rutile vanadium dioxide (-1% uniaxial strain parallel to [001]) was studied in r2SCAN+rVV10, where its magnetic moment per atom equals 0.33 μB per atom. HfZrGe2Se8 in C222 (under an applied pressure of 4 GPa) was studied in LAK, where its near-Fermi-level density of states (DOS, window half-width ≈ 0.4 eV) equals 0.451 states/eV per atom. Within GGA-PBE, Al3PAsSb in Cm (+4.5% biaxial strain parallel to (001)) is found to have a strain-induced change in total energy of 34.76 meV atom⁻¹ and a mean in-plane normal stress in the tension-positive convention of 4.783 GPa. SrBiO2Cl in Cmcm was studied in PET-MAD-S 1.6 (machine-learned potential), where its cell volume per atom equals 20.0 Å³/atom. GeSi5 in Cm (+2.4% biaxial strain in the (001) plane, other dimensions held) was studied in GGA-PBEsol, where its strain-induced change in total energy equals 15.69 meV atom⁻¹ and its mean in-plane normal stress in the tension-positive convention equals 4.512 GPa. InAlO3 in R-3c was studied in SevenNet-l3i5 (machine-learned potential), where its isotropic shear modulus μ (Hill approximation) equals 60.90 GPa, its Young's modulus E in the Hill approximation equals 163.3 GPa, its elastic stiffness coefficient c11 equals 290.0 GPa, its elastic stiffness coefficient c12 equals 224.1 GPa, its elastic stiffness coefficient c13 equals 69.58 GPa and its elastic stiffness coefficient c33 equals 270.7 GPa. Pt2Pd2GeSi3 in Pm (-1.2% uniaxial strain parallel to [100]) was studied in CHGNet 0.3.0 (machine-learned potential), where its strain-induced change in total energy equals 0.446 meV atom⁻¹ and its uniaxial normal stress (compression negative) equals -0.721 GPa. Within PET-OMAD-S (machine-learned potential), ordered W0.5Mo0.5O3 in P6/mmm is found to have an elastic stiffness coefficient c44 of 54.75 GPa, a ν (Hill average) of 0.242, a longitudinal sound velocity vl (polycrystalline) of 7.751 km s⁻¹, a vt (polycrystal) of 4.522 km s⁻¹ and a Debye temperature derived from elastic moduli of 605.6 K. Within HSEsol, RbAuTe2 in P6_3/mmc (in the RbYTe2 lattice) is found to have a theoretical band gap Eg of 0.00 eV. Within GGA-PBE, an atomically thin sheet of HfSSe is found to have a formation energy from the elements of -1.46 eV atom⁻¹. Within HSE06@PBE, In2Ga3AlP6 in Cm is found to have a theoretical smallest valence-to-conduction band gap at the same k-point of 1.830 eV. Ni2HgSn in P-3m1 was studied in PET-OMat-S (machine-learned potential), where its isotropic shear modulus μ (Hill approximation) equals 39.43 GPa, its Young's modulus E in the Hill approximation equals 105.5 GPa and its energy relative to the P-6m2 ordering equals 23.90 meV atom⁻¹. Measurements on Co (close-packed cubic, Fm-3m) find a saturation moment per atom of 1.7 μB. beta-cobalt (FM state) was studied in GGA-PBE, where its magnetic moment per atom equals 1.61 μB per atom. Li2Sn in Fm-3m was studied in r²SCAN, where its cell volume per atom equals 23.1 Å³/atom. Within GGA-PBEsol, CsCdI2Br in C2 is found to have a formation energy from the elements of -1.19 eV atom⁻¹. PtPdGe in P-62m was studied in LDA, where its theoretical band gap Eg equals 0.00 eV. Within r2SCAN+rVV10, 1T-titanium diselenide (-2.4% biaxial strain parallel to (0001)) is found to have a near-Fermi-level density of states (DOS, window half-width ≈ 0.2 eV) of 0.238 states/eV per atom, a Fermi-surface average of vF of 4.138 10⁵ m/s, a strain-induced change in total energy of 13.19 meV atom⁻¹ and a mean in-plane normal stress in the tension-positive convention of -3.786 GPa. Within MACE-MPA-0 (machine-learned potential), Hg3PbTe4 in Cm is found to have a wavenumber of the lowest-lying optical phonon at the Brillouin zone centre (negative if imaginary) of 18.67 cm⁻¹. Within GGA-PBE, a sheet of GaN is found to have an ionization potential (IP) of 5.30 eV. Within rev-vdW-DF2, TaNbMo2S8 in Pm (-3.6% strain along [010], no Poisson relaxation) is found to have a near-Fermi-level density of states (DOS, window half-width ≈ 0.4 eV) of 0.507 states/eV per atom. FeNi3ZnAl3 in P4mm was studied in LDA, where its cell volume per atom equals 11.2 Å³/atom. An atomically thin sheet of VTe2 (vanadium ditelluride) (in the TaTe2 lattice) was studied in MACE-MPA-0 (machine-learned potential) (remark: without LO-TO splitting), where its highest phonon wavenumber at q = 0 (without LO–TO splitting) equals 227 cm⁻¹. Within rSCAN, Au2PdSn in Fm-3m is found to have a cell volume per atom of 18.0 Å³/atom. NbMo3Se4Te4 in P3m1 was studied in r2SCAN+rVV10 (remark: doubtful: it includes the strain energy of another functional's geometry), where its formation energy from the elements equals -0.54 eV atom⁻¹.